DFT results

At the PET-MAD-S 1.6 (machine-learned potential) level, Lu2AlGaC2 (space group Pm) shows a shear modulus (VRH average) of 92.40 GPa, a modulus of elasticity (Hill average) of 215.2 GPa, a ΔE_mix vs. Cmcm LuAlC and Cmcm LuGaC of -6.609 meV per atom, a Poisson's ratio (Voigt–Reuss–Hill average) of 0.164, an isotropic aggregate VP of 5.149 km s⁻¹ and an aggregate shear-wave velocity VS of 3.264 km s⁻¹.
At the PET-OMat-S (machine-learned potential) level, the magnesium cadmium sulfide MgCdS2 (space group No. 115) shows a shear modulus (VRH average) of 18.47 GPa, a modulus of elasticity (Hill average) of 49.73 GPa, a ΔE_mix vs. F-43m CdS and F-43m MgS of 1.661 meV per atom, a Poisson's ratio (Voigt–Reuss–Hill average) of 0.346, an isotropic aggregate VP of 4.809 km s⁻¹ and an aggregate shear-wave velocity VS of 2.333 km s⁻¹.
At the DFT (r2SCAN) level, Sc2ZrNiCu2Ga3 (space group Amm2) (remark: doubtful) shows a shear modulus (VRH average) of 56.78 GPa, a modulus of elasticity (Hill average) of 147.3 GPa, a Poisson's ratio (Voigt–Reuss–Hill average) of 0.297, an isotropic aggregate VP of 5.424 km s⁻¹, an aggregate shear-wave velocity VS of 2.912 km s⁻¹ and an elastic Debye temperature θD of 385.2 K.
According to MACE-MPA-0 (machine-learned potential), HfZr4Zn5 (space group P4/mmm) has a shear modulus (VRH average) of 48.19 GPa, a modulus of elasticity (Hill average) of 125.5 GPa, an elastic constant C11 of 135.2 GPa, an elastic constant C12 of 90.97 GPa, an elastic constant C13 of 90.48 GPa and an elastic constant C33 of 135.6 GPa.
At the SevenNet-0 (machine-learned potential) level, Ba2Sc2O2Te3 (space group No. 12) shows a shear modulus (VRH average) of 17.11 GPa, a modulus of elasticity (Hill average) of 44.04 GPa, a highest phonon frequency at q = 0 for the cell used in the calculation of 658.5 1/cm, a Poisson's ratio (Voigt–Reuss–Hill average) of 0.287, an isotropic aggregate VP of 3.280 km s⁻¹ and an aggregate shear-wave velocity VS of 1.794 km s⁻¹.
At the PET-OMAD-S (machine-learned potential) level, Sr2Y2Au2Se3S3 (space group No. 6) shows a shear modulus (VRH average) of 26.19 GPa, a modulus of elasticity (Hill average) of 66.97 GPa, a highest phonon frequency at q = 0 for the cell used in the calculation of 261.9 1/cm, a Poisson's ratio (Voigt–Reuss–Hill average) of 0.278, an isotropic aggregate VP of 3.720 km s⁻¹ and an aggregate shear-wave velocity VS of 2.062 km s⁻¹.
According to PET-OMat-S (machine-learned potential), TiCuGeSi (space group P4/nmm) has a shear modulus (VRH average) of 73.50 GPa, a modulus of elasticity (Hill average) of 183.8 GPa, an elastic constant C11 of 204.6 GPa, an elastic constant C12 of 113.4 GPa, an elastic constant C13 of 77.80 GPa and an elastic constant C33 of 171.9 GPa.
According to PET-MAD-S 1.6 (machine-learned potential), Ba2La4As3N2 (space group I4/mmm) has a shear modulus (VRH average) of 24.63 GPa, a modulus of elasticity (Hill average) of 65.34 GPa, an elastic constant C11 of 103.6 GPa, an elastic constant C12 of 71.82 GPa, an elastic constant C13 of 31.64 GPa and an elastic constant C33 of 96.30 GPa.
At the PET-OMat-S (machine-learned potential) level, the Mo-W-Ni compound MoWNi8 (space group No. 10) shows a shear modulus (VRH average) of 59.57 GPa, a modulus of elasticity (Hill average) of 162.8 GPa, a highest phonon frequency at q = 0 for the cell used in the calculation of 295.5 1/cm, a Poisson's ratio (Voigt–Reuss–Hill average) of 0.367, an isotropic aggregate VP of 5.234 km s⁻¹ and an aggregate shear-wave velocity VS of 2.401 km s⁻¹.
At the PET-OMat-S+D3(BJ) (machine-learned potential) level, Ga4Al2In2Te3SeS4 (space group No. 8) shows a shear modulus (VRH average) of 18.02 GPa, a modulus of elasticity (Hill average) of 44.85 GPa, a highest phonon frequency at q = 0 for the cell used in the calculation of 396.9 1/cm, a ΔE_mix vs. P3m1 Ga2AlInSe2S2 and P3m1 Ga2AlInTe2S2 of 1.718 meV per atom and a Poisson's ratio (Voigt–Reuss–Hill average) of 0.244.
At the MACE-MPA-0 (machine-learned potential) level, the Pt-Cu-Al compound Pt2CuAl (space group No. 139) shows a shear modulus (VRH average) of 67.88 GPa, a modulus of elasticity (Hill average) of 182.6 GPa, an elastic constant C11 of 271.4 GPa, an elastic constant C12 of 157.8 GPa, an elastic constant C13 of 170.4 GPa and an elastic constant C33 of 232.6 GPa.
At the MACE-MPA-0 (machine-learned potential) level, the titanium ruthenium germanide TiRu4Ge3 (space group No. 47) shows a shear modulus (VRH average) of 103.5 GPa, a modulus of elasticity (Hill average) of 272.4 GPa, a highest phonon frequency at q = 0 for the cell used in the calculation of 259.2 1/cm, a Poisson's ratio (Voigt–Reuss–Hill average) of 0.315, an isotropic aggregate VP of 6.191 km s⁻¹ and an aggregate shear-wave velocity VS of 3.216 km s⁻¹.